r2SCAN gives LaZn2HgSi (space group Fmm2) a calculated energy band gap of 0.0 eV.